Calculated properties

Calculations on CaCo₂(P₂O₇)₂ (P1, no. 1) with r²SCAN+U yield an electron occupation of the 3d subshell per cobalt atom of 6.7, a mean energy of the filled cobalt 3d states measured from the valence band edge of -4.87 eV, an electron occupation of the 3p subshell per phosphorus atom of 1.1, a mean energy of the filled phosphorus 3p states measured from the valence band edge of -5.43 eV, an electron occupation of the 2p subshell per oxygen atom of 5.1 and a mean energy of the filled oxygen 2p states measured from the valence band edge of -2.98 eV.

With r²SCAN+rVV10, we obtain for BaSrMgAsP (Cmc2₁, no. 36) an electron occupation of the 3p subshell per phosphorus atom of 4.9 and a mean energy of the filled phosphorus 3p states measured from the valence band edge of -1.55 eV.

With r²SCAN+rVV10, we obtain for Li₂PbPaBr₈ (P1̄, no. 2) an electron occupation of the 6s subshell per lead atom of 2.0, a mean energy of the filled lead 6s states measured from the valence band edge of -7.98 eV, an electron occupation of the 6p subshell per lead atom of 1.3, an electron occupation of the 6d subshell per protactinium atom of 2.2, an electron occupation of the 5f subshell per protactinium atom of 1.8 and a mean energy of the filled protactinium 5f states measured from the valence band edge of -1.24 eV.

With r²SCAN+rVV10, we obtain for Cs₃TlNp₃Se₈ (R3̄m, no. 166) an electron occupation of the 5p subshell per cesium atom of 6.0, a mean energy of the filled cesium 5p states measured from the valence band edge of -9.04 eV, an electron occupation of the 6s subshell per thallium atom of 1.6, a mean energy of the filled thallium 6s states measured from the valence band edge of -4.92 eV, an electron occupation of the 6p subshell per thallium atom of 1.3 and an electron occupation of the 6d subshell per neptunium atom of 2.1.

Calculations on PrGaO₃ (Pnma, no. 62) with r2SCAN meta-GGA yield an electron occupation of the 5d subshell per praseodymium atom of 1.2, a mean energy of the filled praseodymium 5d states measured from the valence band edge of -2.21 eV, an electron occupation of the 4s subshell per gallium atom of 0.5, a mean energy of the filled gallium 4s states measured from the valence band edge of -5.74 eV, an electron occupation of the 4p subshell per gallium atom of 0.7 and a mean energy of the filled gallium 4p states measured from the valence band edge of -3.37 eV.

With r2SCAN meta-GGA, we obtain for Sc2Hf2BiSb (I4mm) an electron occupation of the 6p subshell per bismuth atom of 3.8, a centre of gravity of the occupied Bi 6p states with respect to the Fermi energy of -3.44 eV, an electron occupation of the 5s subshell per antimony atom of 1.5, a centre of gravity of the occupied Sb 5s states with respect to the Fermi energy of -10.27 eV, an electron occupation of the 5p subshell per antimony atom of 3.8 and a centre of gravity of the occupied Sb 5p states with respect to the Fermi energy of -3.56 eV.

Calculations on Sr₈In₂Ga (C2/m, no. 12) with r2SCAN meta-GGA yield an electron occupation of the 4p subshell per gallium atom of 3.6 and a centre of gravity of the occupied Ga 4p states with respect to the Fermi energy of -0.92 eV.

With r²SCAN+rVV10, we obtain for Ba₆SbI₃Br₂ (C2/m, no. 12) an electron occupation of the 5p subshell per iodine atom of 5.7, a centre of gravity of the occupied I 5p states with respect to the Fermi energy of -5.62 eV, an electron occupation of the 4p subshell per bromine atom of 5.7 and a centre of gravity of the occupied Br 4p states with respect to the Fermi energy of -6.40 eV.

With r2SCAN meta-GGA, we obtain for Sc₅Pd₆Al (Immm, no. 71) an electron occupation of the 3d subshell per scandium atom of 1.7, a centre of gravity of the occupied Sc 3d states with respect to the Fermi energy of -2.55 eV, an electron occupation of the 4d subshell per palladium atom of 9.3, a centre of gravity of the occupied Pd 4d states with respect to the Fermi energy of -3.74 eV, an electron occupation of the 3p subshell per aluminum atom of 2.5 and a centre of gravity of the occupied Al 3p states with respect to the Fermi energy of -3.16 eV.

Calculations on SrCaAg2Br6 (R3) with r²SCAN+rVV10 yield an electron occupation of the 4d subshell per silver atom of 9.9, a mean energy of the filled silver 4d states measured from the valence band edge of -2.29 eV, an electron occupation of the 4p subshell per bromine atom of 5.7 and a mean energy of the filled bromine 4p states measured from the valence band edge of -2.51 eV.

Calculations on ThPuBr₆ (R3̄, no. 148) with r²SCAN+U yield an electron occupation of the 6d subshell per thorium atom of 2.0, an electron occupation of the 5f subshell per thorium atom of 0.6, a mean energy of the filled thorium 5f states measured from the valence band edge of -4.31 eV, an electron occupation of the 6d subshell per plutonium atom of 1.3, an electron occupation of the 5f subshell per plutonium atom of 5.9 and a mean energy of the filled plutonium 5f states measured from the valence band edge of -0.44 eV.

Calculations on La3Ag2In2 (C2/m) with r2SCAN meta-GGA yield an electron occupation of the 5d subshell per lanthanum atom of 2.0, a centre of gravity of the occupied La 5d states with respect to the Fermi energy of -1.65 eV, an electron occupation of the 4f subshell per lanthanum atom of 0.1, a centre of gravity of the occupied La 4f states with respect to the Fermi energy of -1.14 eV, an electron occupation of the 4d subshell per silver atom of 9.7 and a centre of gravity of the occupied Ag 4d states with respect to the Fermi energy of -5.07 eV.

Calculations on Ca₄PbSn (P4/mmm, no. 123) with r2SCAN meta-GGA yield an electron occupation of the 6s subshell per lead atom of 1.7, a mean energy of the filled lead 6s states measured from the valence band edge of -7.61 eV, an electron occupation of the 6p subshell per lead atom of 4.6, a mean energy of the filled lead 6p states measured from the valence band edge of -0.60 eV, an electron occupation of the 5s subshell per tin atom of 1.7 and a mean energy of the filled tin 5s states measured from the valence band edge of -6.22 eV.

With r²SCAN+U+rVV10, we obtain for C₈H₁₄CoO₁₂ (P1̄, no. 2) an electron occupation of the 3d subshell per cobalt atom of 7.2, a mean energy of the filled cobalt 3d states measured from the valence band edge of -2.07 eV, an electron occupation of the 1s subshell per hydrogen atom of 0.5, a mean energy of the filled hydrogen 1s states measured from the valence band edge of -7.14 eV, an electron occupation of the 2p subshell per carbon atom of 2.4 and a mean energy of the filled carbon 2p states measured from the valence band edge of -5.78 eV.

Calculations on KTP-type KSnO(PO₄) with r2SCAN meta-GGA yield an electron occupation of the 3p subshell per potassium atom of 6.0, a mean energy of the filled potassium 3p states measured from the valence band edge of -11.19 eV, an electron occupation of the 5s subshell per tin atom of 0.7, a mean energy of the filled tin 5s states measured from the valence band edge of -7.09 eV, an electron occupation of the 5p subshell per tin atom of 0.9 and a mean energy of the filled tin 5p states measured from the valence band edge of -4.59 eV.

With r2SCAN meta-GGA, we obtain for Mo₂RhPt₆ (C2/m, no. 12) an electron occupation of the 4d subshell per molybdenum atom of 5.1, a centre of gravity of the occupied Mo 4d states with respect to the Fermi energy of -3.34 eV, an electron occupation of the 4d subshell per rhodium atom of 8.3, a centre of gravity of the occupied Rh 4d states with respect to the Fermi energy of -2.81 eV, an electron occupation of the 5d subshell per platinum atom of 8.9 and a centre of gravity of the occupied Pt 5d states with respect to the Fermi energy of -3.92 eV.

Calculations on NaHgBr3 (P-1) with r²SCAN+rVV10 yield an electron occupation of the 5d subshell per mercury atom of 10, a mean energy of the filled mercury 5d states measured from the valence band edge of -5.48 eV, an electron occupation of the 4p subshell per bromine atom of 5.6 and a mean energy of the filled bromine 4p states measured from the valence band edge of -1.32 eV.

With r2SCAN meta-GGA, we obtain for BaSrPdO₃ (Imm2, no. 44) an electron occupation of the 5p subshell per barium atom of 5.8, a mean energy of the filled barium 5p states measured from the valence band edge of -11.35 eV, an electron occupation of the 4d subshell per palladium atom of 8.6, a mean energy of the filled palladium 4d states measured from the valence band edge of -2.55 eV, an electron occupation of the 2p subshell per oxygen atom of 5.2 and a mean energy of the filled oxygen 2p states measured from the valence band edge of -2.52 eV.

Calculations on YScS (Pmmn) with r2SCAN meta-GGA yield an electron occupation of the 4d subshell per yttrium atom of 2.1, a centre of gravity of the occupied Y 4d states with respect to the Fermi energy of -1.65 eV, an electron occupation of the 3d subshell per scandium atom of 1.9, a centre of gravity of the occupied Sc 3d states with respect to the Fermi energy of -2.48 eV, an electron occupation of the 3p subshell per sulfur atom of 4.6 and a centre of gravity of the occupied S 3p states with respect to the Fermi energy of -5.49 eV.

With r2SCAN meta-GGA, we obtain for La₃Hf₂N₆ (I4/mmm, no. 139) an electron occupation of the 5d subshell per lanthanum atom of 1.3, a centre of gravity of the occupied La 5d states with respect to the Fermi energy of -2.20 eV, an electron occupation of the 4f subshell per lanthanum atom of 0.2, a centre of gravity of the occupied La 4f states with respect to the Fermi energy of -1.42 eV, an electron occupation of the 5d subshell per hafnium atom of 2.1 and a centre of gravity of the occupied Hf 5d states with respect to the Fermi energy of -2.63 eV.

With r²SCAN+rVV10, we obtain for C16H13NO3 (P-1) an electron occupation of the 2p subshell per carbon atom of 2.7, a mean energy of the filled carbon 2p states measured from the valence band edge of -5.31 eV, an electron occupation of the 1s subshell per hydrogen atom of 0.7, a mean energy of the filled hydrogen 1s states measured from the valence band edge of -5.98 eV, an electron occupation of the 2p subshell per oxygen atom of 4.5 and a mean energy of the filled oxygen 2p states measured from the valence band edge of -4.88 eV.

Calculations on Ca₃CuIn₃Ge₂ (P6̄2m, no. 189) with r2SCAN meta-GGA yield an electron occupation of the 3d subshell per copper atom of 9.7, a centre of gravity of the occupied Cu 3d states with respect to the Fermi energy of -3.14 eV, an electron occupation of the 5s subshell per indium atom of 1.3, a centre of gravity of the occupied In 5s states with respect to the Fermi energy of -5.70 eV, an electron occupation of the 5p subshell per indium atom of 2.5 and a centre of gravity of the occupied In 5p states with respect to the Fermi energy of -2.96 eV.

Calculations on CaO₂ (I4/mmm, no. 139) with r2SCAN meta-GGA yield an electron occupation of the 2p subshell per oxygen atom of 4.7 and a mean energy of the filled oxygen 2p states measured from the valence band edge of -3.29 eV.

Calculations on SrPt₂InSn (P2₁/m, no. 11) with r2SCAN meta-GGA yield an electron occupation of the 5s subshell per tin atom of 1.5, a centre of gravity of the occupied Sn 5s states with respect to the Fermi energy of -7.65 eV, an electron occupation of the 5p subshell per tin atom of 2.8 and a centre of gravity of the occupied Sn 5p states with respect to the Fermi energy of -3.29 eV.

With r²SCAN+U, we obtain for CeU₂O₆ (Immm, no. 71) an electron occupation of the 5f subshell per uranium atom of 2.6, a centre of gravity of the occupied U 5f states with respect to the Fermi energy of -1.52 eV, an electron occupation of the 2p subshell per oxygen atom of 4.7 and a centre of gravity of the occupied O 2p states with respect to the Fermi energy of -4.14 eV.

With r²SCAN+rVV10, we obtain for K₂UPuS₄ (P2/m, no. 10) an electron occupation of the 3p subshell per potassium atom of 6.0, a centre of gravity of the occupied K 3p states with respect to the Fermi energy of -15.00 eV, an electron occupation of the 6d subshell per uranium atom of 2.1, an electron occupation of the 5f subshell per uranium atom of 3.1, a centre of gravity of the occupied U 5f states with respect to the Fermi energy of -0.70 eV and an electron occupation of the 6d subshell per plutonium atom of 2.0.

With r2SCAN meta-GGA, we obtain for Gd₃MnGaS₇ (P6₃, no. 173) an electron occupation of the 5d subshell per gadolinium atom of 1.8, an electron occupation of the 4f subshell per gadolinium atom of 7.1, a mean energy of the filled gadolinium 4f states measured from the valence band edge of -5.02 eV, an electron occupation of the 3d subshell per manganese atom of 5.3, a mean energy of the filled manganese 3d states measured from the valence band edge of -2.67 eV and an electron occupation of the 4s subshell per gallium atom of 0.9.

With r2SCAN meta-GGA, we obtain for Co₂RhIr (P4mm, no. 99) an electron occupation of the 3d subshell per cobalt atom of 7.7, a centre of gravity of the occupied Co 3d states with respect to the Fermi energy of -3.03 eV, an electron occupation of the 4d subshell per rhodium atom of 8.2, a centre of gravity of the occupied Rh 4d states with respect to the Fermi energy of -3.17 eV, an electron occupation of the 5d subshell per iridium atom of 7.9 and a centre of gravity of the occupied Ir 5d states with respect to the Fermi energy of -3.61 eV.

Calculations on Sc₄SnBiN₂ (P6̄m2, no. 187) with r2SCAN meta-GGA yield an electron occupation of the 3d subshell per scandium atom of 1.7, a centre of gravity of the occupied Sc 3d states with respect to the Fermi energy of -2.67 eV, an electron occupation of the 5s subshell per tin atom of 1.5, a centre of gravity of the occupied Sn 5s states with respect to the Fermi energy of -7.48 eV, an electron occupation of the 5p subshell per tin atom of 2.9 and a centre of gravity of the occupied Sn 5p states with respect to the Fermi energy of -2.83 eV.

With r2SCAN meta-GGA, we obtain for Mn₃Al₉Ge (P6₃/mmc, no. 194) an electron occupation of the 4p subshell per germanium atom of 3.0 and a centre of gravity of the occupied Ge 4p states with respect to the Fermi energy of -4.92 eV.

With r2SCAN meta-GGA, we obtain for Nb4Cr2Ga3C3 (C2/c) an electron occupation of the 4p subshell per gallium atom of 2.2, a centre of gravity of the occupied Ga 4p states with respect to the Fermi energy of -3.14 eV, an electron occupation of the 2p subshell per carbon atom of 3.2 and a centre of gravity of the occupied C 2p states with respect to the Fermi energy of -4.58 eV.

With r2SCAN meta-GGA, we obtain for BaTiS₃ (Pnma, no. 62) an electron occupation of the 5p subshell per barium atom of 6.0, a mean energy of the filled barium 5p states measured from the valence band edge of -12.19 eV, an electron occupation of the 3d subshell per titanium atom of 2.6, an electron occupation of the 3p subshell per sulfur atom of 4.9 and a mean energy of the filled sulfur 3p states measured from the valence band edge of -2.39 eV.